Simulation summary

Task: estimate the r²SCAN with semicore states result for an O atom (bonded to 2 In and 1 Zn at 1.93 to 2.09 Å) in amorphous oxide with a metal composition of In:Ga:Zn = 3:1:1 (defect-free, quenched sample 8) (remark: such values missed their lab check; a learned potential made the glass).
Answer: ¹⁷O quadrupolar coupling constant C_Q 3.90 MHz

Task: estimate the LAK on r²SCAN geometries result for an O atom (bonded to 1 In, 1 Ga and 1 Zn; 2.99 Å from the defect) at an O vacancy with one H 2.7 Å away (charge -1; as H on metal; the missing O was bonded to 1 Ga and 2 Zn; the metals nearest to the vacant site are Ga at 1.4 Å, Zn at 1.8 Å, Ga at 2.9 Å, Zn at 3.4 Å and Ga at 3.7 Å) in a-InGaZnO4 (low density, 5.53 g/cc) (remark: such values missed their lab check; a learned potential made the glass; metals trap two of the electrons, and in HSE06 such forms are almost never as stable as charge +1).
Answer: ¹⁷O quadrupolar coupling constant C_Q 4.26 MHz

Q: What does LAK on r²SCAN geometries give for an O atom (bonded to 1 In and 3 Zn; 3.60 Å from the defect) at an O vacancy holding two H (charge 0; as one H on metal and a hydroxyl; the missing O was bonded to 2 In and 1 Ga; nearest metals Ga at 1.9 Å, In at 2.3 Å, In at 2.5 Å, Zn at 3.2 Å and Zn at 3.8 Å) in amorphous oxide with a metal composition of In:Ga:Zn = 5:1:6 (remark: such values missed their lab check; a learned potential made the glass; it may ionize in a larger cell)?
A: The ¹⁷O quadrupolar coupling constant C_Q is 3.37 MHz.

Task: estimate the DFT (r2SCAN) result for an O atom (bonded to 2 In and 1 Ga; 2.99 Å from the defect) at an O vacancy (charge +2; the missing O was bonded to 4 In; nearest metals In at 2.3 Å, In at 2.4 Å, In at 2.5 Å, In at 2.8 Å and In at 3.0 Å) in amorphous In-Ga oxide (In:Ga = 2:1) (remark: such values missed their lab check; a learned potential made the glass).
Answer: ¹⁷O quadrupolar coupling constant C_Q 5.06 MHz and asymmetry ηQ of the quadrupole coupling tensor 0.65

Q: What does HSE06 on r²SCAN geometries give for an O atom (bonded to 4 In; 3.83 Å from the defect) at interstitial H (charge -1; as a hydroxyl; nearest metals Ga at 2.3 Å, In at 2.4 Å, Ga at 2.6 Å, In at 2.6 Å and In at 3.4 Å) in a-InGaO (In:Ga = 3:1) (remark: such values missed their lab check; a learned potential made the glass; it may ionize in a larger cell; metals trap two of the electrons, and in HSE06 such forms are almost never as stable as charge +1)?
A: The ¹⁷O quadrupolar coupling constant C_Q is 1.86 MHz.

Task: estimate the HSE06 on r²SCAN geometries result for an O atom (bonded to 3 Ga; 3.89 Å from the defect) at an O vacancy with one H 2.4 Å away (charge -1; as H on metal; the missing O was bonded to 2 Ga and 1 Zn; the metals nearest to the vacant site are Ga at 1.5 Å, Zn at 1.7 Å, Ga at 2.1 Å, Ga at 2.6 Å and Ga at 2.9 Å) in amorphous Ga-Zn oxide (Ga:Zn = 5:1) (remark: such values missed their lab check; a learned potential made the glass; metals trap two of the electrons).
Answer: ¹⁷O quadrupolar coupling constant C_Q 5.75 MHz

Q: What does LAK on r²SCAN geometries give for an O atom (bonded to 3 Ga; 4.00 Å from the defect) at an O vacancy (charge 0; the missing O was bonded to 1 In and 2 Ga; nearest metals Ga at 1.6 Å, Ga at 2.1 Å, In at 2.2 Å, Ga at 3.0 Å and Ga at 3.3 Å) in a-InGaO (In:Ga = 1:5) (remark: such values missed their lab check; a learned potential made the glass)?
A: The ¹⁷O quadrupolar coupling constant C_Q is 5.76 MHz.

Task: estimate the HSE06 on r²SCAN geometries result for an O atom (bonded to 1 In and 3 Ga; 3.34 Å from the defect) at interstitial H (charge +1; as a hydroxyl; nearest metals Ga at 2.4 Å, Ga at 2.5 Å, In at 2.6 Å, In at 2.6 Å and In at 2.7 Å) in a-InGaO (In:Ga = 1:1) (remark: such values missed their lab check; a learned potential made the glass).
Answer: ¹⁷O quadrupolar coupling constant C_Q 1.87 MHz

Q: What does LAK on r²SCAN geometries give for an O atom (bonded to 4 Zn; 2.82 Å from the defect) at interstitial H (charge -1; as H on metal; nearest metals Zn at 1.6 Å, Zn at 1.8 Å, Zn at 3.0 Å, Zn at 3.0 Å and Zn at 3.2 Å) in a-GaZnO (Ga:Zn = 1:5) (remark: such values missed their lab check; a learned potential made the glass; usually not the lowest form at this charge)?
A: The ¹⁷O quadrupolar coupling constant C_Q is -3.00 MHz.

Task: estimate the r²SCAN with semicore states result for an O atom (bonded to 4 Zn at 1.84 to 2.21 Å) in amorphous In-Zn oxide (In:Zn = 1:5) (defect-free, quenched sample 6) (remark: such values missed their lab check; a learned potential made the glass).
Answer: ¹⁷O quadrupolar coupling constant C_Q 2.94 MHz

Task: estimate the DFT (r2SCAN) result for an O atom (bonded to 1 In, 1 Ga and 1 Zn; 1.79 Å from the defect) at interstitial H (charge +1; as a hydroxyl; nearest metals Ga at 2.5 Å, In at 2.6 Å, In at 2.6 Å, In at 2.9 Å and In at 3.1 Å) in amorphous oxide with a metal composition of In:Ga:Zn = 5:1:3 (remark: such values missed their lab check; a learned potential made the glass).
Answer: ¹⁷O quadrupolar coupling constant C_Q -4.06 MHz and asymmetry ηQ of the quadrupole coupling tensor 0.45

Q: What does LAK on r²SCAN geometries give for an O atom (bonded to 4 Zn at 1.92 to 1.99 Å) in a-InZnO (In:Zn = 2:1) (defect-free, quenched sample 3) (remark: such values missed their lab check; a learned potential made the glass; the sign means little, as η is near 1)?
A: The ¹⁷O quadrupolar coupling constant C_Q is 1.05 MHz.